Simulation summary

fluorinated monoclinic HfO₂(001) with 7.6 × 10¹⁴ bridging F atoms/cm², Ti atom (bonded to 4 Cl, and to O of the surface) of intact adsorbed TiCl4, 0.95 nm⁻² coverage by r²SCAN+rVV10 (remark: one of several forms of this termination; the surface is metastable, as it has a lower form) → shortest bond length Ti-Cl 2.17 Å, longest bond length Ti-Cl 2.43 Å, bond length Ti-O (to the surface) 1.90 Å, height above the adsorbate-free surface's top heavy atom 1.7 Å